a-InGaZnO4 model prepared by cooling at 3 K/ps, Zn atom (neighbours O at 1.87, 1.98, 2.02 and 2.43 Å; H at 1.70 Å; nearest metal Zn at 2.80 Å; 1.7 Å from the defect) at an O vacancy holding one H (charge 0; as H on metal; the missing O was bonded to 2 In, 1 Ga and 1 Zn; nearest metals In at 1.6 Å, Ga at 2.3 Å, Zn at 2.3 Å, In at 2.4 Å and Ga at 3.4 Å)
functional: HSE06 on r2SCAN geometries
remark: a learned potential made the glass; it may ionize in a larger cell; this form is never the stable one in HSE06
net s spin on the atom (in its PAW sphere): 0.005 electrons
net p spin on the atom (in its PAW sphere): 0.008 electrons
net d spin on the atom (in its PAW sphere): 0.004 electrons

amorphous In-Ga-Zn oxide (In:Ga:Zn = 1:1:2), Ga atom (neighbours O at 1.82, 1.85 and 1.86 Å; nearest metal Ga at 3.04 Å; 1.89 Å from the defect) with the most spin in its sphere at an O vacancy holding one H (charge 0; as H on metal; the missing O was bonded to 2 Ga and 1 Zn; nearest metals Ga at 1.9 Å, Zn at 2.5 Å, Ga at 2.7 Å, Zn at 3.1 Å and Zn at 3.2 Å)
functional: LAK on r2SCAN geometries
remark: a learned potential made the glass; this form is never the stable one in HSE06
net s spin on the atom (in its PAW sphere): 0.109 electrons
net p spin on the atom (in its PAW sphere): 0.111 electrons
net d spin on the atom (in its PAW sphere): 0.003 electrons

amorphous mixed oxide of indium, gallium and zinc in the atomic proportions 1:3:2, O atom (neighbours Zn at 1.90 Å (which has 4 O), Zn at 1.90 Å (5 O), Zn at 1.98 Å (4 O), Ga at 2.26 Å (5 O); 3.98 Å from the defect) with the most spin in its sphere at interstitial H (charge 0; as H on metal; nearest metals Zn at 1.6 Å, In at 2.2 Å, Ga at 2.5 Å, Ga at 3.1 Å and Ga at 3.2 Å)
functional: LAK on r2SCAN geometries
remark: a learned potential made the glass; the structure isn't a minimum in HSE06; this form is never the stable one in HSE06
net s spin on the atom (in its PAW sphere): 0.004 electrons
net p spin on the atom (in its PAW sphere): 0.167 electrons

amorphous gallium-zinc oxide (1:2 Ga:Zn), O atom (neighbours Ga at 1.79 Å (which has 3 O), Zn at 1.94 Å (4 O), Zn at 1.97 Å (4 O); 2.81 Å from the defect) at an O vacancy (charge +1; the missing O was bonded to 1 Ga and 3 Zn; nearest metals Ga at 1.6 Å, Zn at 2.0 Å, Zn at 2.2 Å, Zn at 2.3 Å and Zn at 3.2 Å)
functional: r2SCAN
remark: a learned potential made the glass; this form is never the stable one in HSE06
net s spin on the atom (in its PAW sphere): 0.004 electrons
net p spin on the atom (in its PAW sphere): 0.077 electrons

glassy Ga2O3, Ga atom (neighbours O at 1.87, 1.87, 1.88 and 1.91 Å; nearest metal Ga at 2.91 Å; 5.19 Å from the defect) at interstitial H (charge 0; as a hydroxyl; nearest metals Ga at 2.2 Å, Ga at 2.6 Å, Ga at 2.7 Å, Ga at 2.7 Å and Ga at 2.7 Å)
functional: r2SCAN
remark: a learned potential made the glass; this form is never the stable one in HSE06
net s spin on the atom (in its PAW sphere): 0.002 electrons
net p spin on the atom (in its PAW sphere): 0.001 electrons
net d spin on the atom (in its PAW sphere): 0.001 electrons

amorphous indium-gallium oxide (1:1 In:Ga), O atom (neighbours Ga at 1.87 Å (which has 4 O), In at 2.10 Å (6 O), In at 2.11 Å (6 O); H at 2.11 Å; 2.11 Å from the defect) at interstitial H (charge 0; as H on metal; nearest metals Ga at 1.9 Å, Ga at 2.5 Å, In at 2.7 Å, Ga at 2.7 Å and In at 2.7 Å)
functional: HSE06 on r2SCAN geometries
remark: a learned potential made the glass; this form is never the stable one in HSE06
net s spin on the atom (in its PAW sphere): 0.005 electrons
net p spin on the atom (in its PAW sphere): 0.145 electrons

amorphous indium-zinc oxide (1:3 In:Zn), O atom (neighbours Zn at 1.95 Å (which has 4 O), Zn at 1.99 Å (4 O), Zn at 2.00 Å (4 O), Zn at 2.02 Å (4 O); 2.69 Å from the defect) at interstitial H (charge 0; as H on metal; nearest metals Zn at 1.7 Å, Zn at 2.1 Å, Zn at 2.5 Å, Zn at 2.8 Å and Zn at 3.1 Å)
functional: r2SCAN
remark: a learned potential made the glass; the structure isn't a minimum in HSE06; this form is never the stable one in HSE06
net s spin on the atom (in its PAW sphere): 0.003 electrons
net p spin on the atom (in its PAW sphere): 0.075 electrons

amorphous Ga-Zn oxide (Ga:Zn = 5:1), H atom (neighbours Ga at 1.57 Å (which has 3 O), Ga at 2.08 Å (4 O); nearest O at 2.53 and 2.67 Å) at an O vacancy holding one H (charge 0; as H on metal; the missing O was bonded to 3 Ga; nearest metals Ga at 1.7 Å, Ga at 2.2 Å, Ga at 2.4 Å, Ga at 3.1 Å and Zn at 3.5 Å)
functional: LAK on r2SCAN geometries
remark: a learned potential made the glass; this form is never the stable one in HSE06
net s spin on the atom (in its PAW sphere): 0.031 electrons

amorphous mixed oxide of indium, gallium and zinc in the atomic proportions 1:2:1, In atom (neighbours O at 2.04, 2.10, 2.15, 2.16 and 2.20 Å; nearest metal Ga at 3.01 Å; 3.77 Å from the defect) at an O vacancy (charge +1; the missing O was bonded to 1 Ga and 3 Zn; nearest metals Zn at 1.8 Å, Zn at 1.8 Å, Zn at 2.1 Å, Ga at 2.7 Å and In at 3.5 Å)
functional: HSE06 on r2SCAN geometries
remark: a learned potential made the glass; it may ionize in a larger cell; this form is never the stable one in HSE06
net s spin on the atom (in its PAW sphere): 0.003 electrons
net p spin on the atom (in its PAW sphere): 0.000 electrons
net d spin on the atom (in its PAW sphere): 0.000 electrons

amorphous mixed oxide of indium, gallium and zinc in the atomic proportions 1:3:6, Zn atom (neighbours O at 1.92, 1.96 and 1.96 Å; nearest metal Zn at 3.02 Å; 1.78 Å from the defect) at an O vacancy (charge +1; the missing O was bonded to 1 Ga and 3 Zn; nearest metals Zn at 1.8 Å, Ga at 1.8 Å, Zn at 2.4 Å, Zn at 2.7 Å and Zn at 3.3 Å)
functional: HSE06 on r2SCAN geometries
remark: a learned potential made the glass; this form is never the stable one in HSE06
net s spin on the atom (in its PAW sphere): 0.020 electrons
net p spin on the atom (in its PAW sphere): 0.029 electrons
net d spin on the atom (in its PAW sphere): 0.010 electrons

amorphous mixed oxide of indium, gallium and zinc in the atomic proportions 5:1:6, O atom (neighbours Zn at 2.11 Å (which has 4 O), In at 2.14 Å (5 O), In at 2.15 Å (4 O), In at 2.17 Å (6 O); 2.61 Å from the defect) at an O vacancy (charge +1; the missing O was bonded to 1 In and 3 Zn; nearest metals Zn at 1.8 Å, In at 2.0 Å, Zn at 2.5 Å, Zn at 2.8 Å and Zn at 3.7 Å)
functional: HSE06 on r2SCAN geometries
remark: a learned potential made the glass; it may ionize in a larger cell; this form is never the stable one in HSE06
net s spin on the atom (in its PAW sphere): 0.009 electrons
net p spin on the atom (in its PAW sphere): 0.063 electrons

amorphous mixed oxide of indium, gallium and zinc in the atomic proportions 4:2:3, O atom (neighbours In at 2.12 Å (which has 6 O), In at 2.15 Å (4 O), In at 2.16 Å (5 O), In at 2.27 Å (6 O); 2.86 Å from the defect) at an O vacancy (charge +1; the missing O was bonded to 2 In and 1 Zn; nearest metals In at 2.0 Å, Zn at 2.1 Å, In at 2.2 Å, Ga at 3.5 Å and In at 3.5 Å)
functional: LAK on r2SCAN geometries
remark: a learned potential made the glass; it may ionize in a larger cell; this form is never the stable one in HSE06
net s spin on the atom (in its PAW sphere): 0.006 electrons
net p spin on the atom (in its PAW sphere): 0.036 electrons

amorphous gallium-zinc oxide (2:1 Ga:Zn), Ga atom (neighbours O at 1.87, 1.88 and 1.88 Å; H at 1.66 Å; nearest metal Zn at 2.90 Å; 1.66 Å from the defect) at an O vacancy holding one H (charge 0; as H on metal; the missing O was bonded to 2 Ga and 1 Zn; nearest metals Ga at 1.7 Å, Ga at 2.1 Å, Zn at 2.2 Å, Ga at 3.1 Å and Ga at 3.3 Å)
functional: LAK on r2SCAN geometries
remark: a learned potential made the glass; it may ionize in a larger cell; this form is never the stable one in HSE06
net s spin on the atom (in its PAW sphere): -0.003 electrons
net p spin on the atom (in its PAW sphere): -0.002 electrons
net d spin on the atom (in its PAW sphere): 0.004 electrons

amorphous mixed oxide of indium, gallium and zinc in the atomic proportions 2:1:1, O atom (neighbours In at 2.11 Å (which has 4 O), In at 2.16 Å (5 O), In at 2.25 Å (6 O), In at 2.33 Å (6 O); 2.88 Å from the defect) at interstitial H (charge 0; as H on metal; nearest metals In at 1.9 Å, Ga at 2.5 Å, In at 3.0 Å, Zn at 3.2 Å and In at 3.3 Å)
functional: HSE06 on r2SCAN geometries
remark: a learned potential made the glass; the structure isn't a minimum in HSE06; this form is never the stable one in HSE06
net s spin on the atom (in its PAW sphere): 0.002 electrons
net p spin on the atom (in its PAW sphere): 0.086 electrons

amorphous indium-gallium oxide (1:5 In:Ga), O atom (neighbours Ga at 1.83 Å (which has 4 O), Ga at 1.86 Å (3 O), In at 2.15 Å (6 O); 2.68 Å from the defect) at an O vacancy (charge +1; the missing O was bonded to 3 Ga; nearest metals Ga at 1.8 Å, Ga at 2.2 Å, Ga at 2.2 Å, Ga at 2.7 Å and Ga at 3.4 Å)
functional: LAK on r2SCAN geometries
remark: a learned potential made the glass; this form is never the stable one in HSE06
net s spin on the atom (in its PAW sphere): 0.008 electrons
net p spin on the atom (in its PAW sphere): 0.056 electrons

amorphous gallium-zinc oxide (1:1 Ga:Zn), Ga atom (neighbours O at 1.83, 1.84 and 1.91 Å; H at 1.73 Å; nearest metal Zn at 2.76 Å; 1.73 Å from the defect) at an O vacancy holding one H (charge 0; as H on metal; the missing O was bonded to 2 Ga and 1 Zn; nearest metals Ga at 1.8 Å, Ga at 2.0 Å, Zn at 2.4 Å, Ga at 3.6 Å and Ga at 3.7 Å)
functional: LAK on r2SCAN geometries
remark: a learned potential made the glass; this form is never the stable one in HSE06
net s spin on the atom (in its PAW sphere): 0.004 electrons
net p spin on the atom (in its PAW sphere): 0.015 electrons
net d spin on the atom (in its PAW sphere): 0.016 electrons

amorphous mixed oxide of indium, gallium and zinc in the atomic proportions 2:3:1, O atom (neighbours Ga at 1.84 Å (which has 5 O), Zn at 2.00 Å (5 O), In at 2.20 Å (5 O), In at 2.20 Å (6 O); 2.96 Å from the defect) at an O vacancy (charge +1; the missing O was bonded to 2 In and 2 Ga; nearest metals In at 2.0 Å, In at 2.4 Å, Ga at 2.4 Å, Ga at 2.7 Å and Zn at 3.1 Å)
functional: r2SCAN
remark: a learned potential made the glass; it may ionize in a larger cell; this form is never the stable one in HSE06
net s spin on the atom (in its PAW sphere): 0.006 electrons
net p spin on the atom (in its PAW sphere): 0.034 electrons

amorphous indium-zinc oxide (1:2 In:Zn), Zn atom (neighbours O at 1.95, 1.97, 2.02 and 2.03 Å; H at 1.68 Å; nearest metal Zn at 2.84 Å; 1.68 Å from the defect) at interstitial H (charge 0; as H on metal; nearest metals Zn at 1.7 Å, In at 2.4 Å, Zn at 2.8 Å, In at 2.9 Å and Zn at 3.1 Å)
functional: HSE06 on r2SCAN geometries
remark: a learned potential made the glass; the structure isn't a minimum in HSE06; this form is never the stable one in HSE06
net s spin on the atom (in its PAW sphere): -0.015 electrons
net p spin on the atom (in its PAW sphere): -0.003 electrons
net d spin on the atom (in its PAW sphere): 0.100 electrons

amorphous mixed oxide of indium, gallium and zinc in the atomic proportions 3:1:2, O atom (neighbours Zn at 1.99 Å (which has 4 O), In at 2.12 Å (4 O), In at 2.13 Å (6 O), In at 2.45 Å (6 O); 3.62 Å from the defect) at an O vacancy holding one H (charge 0; as H on metal; the missing O was bonded to 3 In and 1 Ga; nearest metals In at 2.0 Å, Ga at 2.1 Å, In at 2.2 Å, In at 2.3 Å and Zn at 3.2 Å)
functional: LAK on r2SCAN geometries
remark: a learned potential made the glass; it may ionize in a larger cell; this form is never the stable one in HSE06
net s spin on the atom (in its PAW sphere): 0.007 electrons
net p spin on the atom (in its PAW sphere): 0.087 electrons